DFT results

MgTiNi (space group P6222) / GGA-PBE / lattice constant a: 5.126 Å / lattice constant c: 12.60 Å
A15 Nb₃Al, -1% equibiaxial strain in (001) / GGA-PBEsol / theoretical band gap: 0.0 eV [observed: unstrained Nb3Al (Pm-3n): band gap = 0 eV (a metal, no gap)]